DFT results

Calculations on neutral N at an interstitial site in La₂PdAgGe₂ [#187] (supercell size: 24 atoms) with r2SCAN yield a maximum atomic displacement in the host lattice of 0.212 Å.
With PBEsol, we obtain for Be2Ge2PSb2As [P1] an aggregate shear-wave velocity VS of 3.070 km/s and a Debye temperature derived from elastic moduli of 364.0 K.
With HLE17, we obtain for S-site Cl in Mg₂AgGaS₄ [#121] (1/16 substitution) a M_tot per cell of 0.994 μ_B and a maximum site-projected spin moment of 0.358 μ_B.
Calculations on Ca-site Cu in Sr₄CaO₅ [#87] (1/4 substitution) with SevenNet-0 (machine-learned potential) yield a substitutional energy of 5.6 eV.